At the r2SCAN level, the neutral nickel vacancy in IrNiW [P2_1/m] (Ni-rich) shows a formation energy of 1.8 eV.